Compound	System	Theory	Remark	Change in nitrogen 1s binding energy from its perfect-crystal value [eV]
w-AlN	Ga-N pair (Ga_Al–N_i), charge -3, atom: N with 5 Al at 1.77 to 2.03 Å, part of the defect	HSE06 ΔSCF on r2SCAN geometries	such values missed their lab check	-3.74